First-principles data

β-SrCN₂ was studied in GW (G0W0@PBE), where its computed band gap equals 4.95 eV.

Within PBEsol, MnFeNi2 [Pmmm] (+2% biaxial strain in the (001) plane, other dimensions held) is found to have a net moment of 0.00 μB per atom.

Within GFN1-xTB (tight binding), Mo3AgS3 [P63/m] is found to have a computed band gap of 0.00 eV.

Within GFN1-xTB (tight binding), Al₄PAs₃ [Amm2] is found to have a lowest optical phonon at the zone centre (negative if imaginary) of 48.28 cm⁻¹.

Within r2SCAN, Ag₃Al₅ [P4/mmm] is found to have a computed band gap of 0.00 eV.

Within PET-OMat-S+D3(BJ) (machine-learned potential), rhombohedral Bi2Se3 [R-3m] is found to have a shear modulus (Hill average) of 19.61 GPa, a Young's modulus (Hill average) of 50.34 GPa, an elastic constant C11 of 77.67 GPa, an elastic constant C12 of 24.53 GPa, an elastic constant C13 of 25.85 GPa and an elastic constant C33 of 48.88 GPa. Experiment gives Bi2Se3 (R-3m) a Young's modulus of 110.2 GPa (Se-deficient, Bi-rich, c-axis-oriented film on InP(111), nanoindentation).

Within r2SCAN, CsRbPdBr₅F [Imm2] is found to have a density of 4.287 g/cm³, a mean distance to the nearest neighbour of 2.634 Å, a lattice constant a of 7.307 Å, a lattice constant b of 7.461 Å, a lattice constant c of 10.56 Å and a mean distance from the F site to its first shell of neighbours of 1.982 Å.

Within rVV10, B₂NSb [P-3m1] is found to have a density of 4.909 g/cm³, a mean distance to the nearest neighbour of 1.819 Å, a lattice constant a of 2.824 Å, a lattice constant c of 15.41 Å and a mean distance from the Sb site to its 3 nearest neighbours of 2.404 Å.

Within PBEsol, Fe₂SbTe [P-6m2] (uniaxially strained by -0.8% along [0001]) is found to have a net moment of 0.58 μB per atom.

Within MACE-MPA-0 (machine-learned potential), NbMo₂ [Fmmm] is found to have a bulk modulus of 275 GPa.

Within SevenNet-0 (machine-learned potential), RuCoAl₂ [P4/mmm] is found to have a volume of 12.7 Å³ per atom.

defect chalcopyrite CdAl2Te4 [I-4] (-2% uniaxial strain along [100]) was studied in PBE, where its volume equals 33.4 Å³ per atom.